{"compound": "GdMnSb2O8", "space_group": "P2, No. 3", "method": "SevenNet-0 (machine-learned potential)", "remark": "doubtful: the cell and its end members may not have kept one structure", "energy of mixing from GdSbO4 and MnSbO4 in the P2/c structure [meV/atom]": 33.34}